TlLi2PS4 in I-42m; r²SCAN; energy above hull 6 meV/atom; cohesive energy 3.44 eV/atom; density 3.60 g/cm³; formation energy with spin-orbit coupling -0.869 eV/atom